Calculated properties

Task: estimate the LDA result for the (11-20) surface of Zr2N2S [P-3m1] (7.2 Å film) (remark: doubtful: it includes the strain energy of another functional's geometry).
Answer: surface energy 1.87 J/m2

Task: estimate the r²SCAN+D3(BJ) result for the (0001) face of Sn2Se3 (tin sesquiselenide) [R-3c] (6.5-Å-thick slab) (remark: doubtful: it includes the strain energy of another functional's geometry).
Answer: surface energy 0.17 J/m2